Simulation summary

PBE gives BaPd2P2 (space group P4/mmm) (remark: doubtful: it includes the strain energy of another functional's geometry) an E_form of -0.81 eV per atom.
PBE predicts that CrTaC2 (space group #166) has an E_form of -0.24 eV per atom.